DFT results

When BaCa2Bi2 (P-3m1) is calculated with WC (remark: doubtful: it includes the strain energy of another functional's geometry), the energy of mixing from Ba3Bi2 and Ca3Bi2 in the P-3m1 structure is -42.28 meV/atom.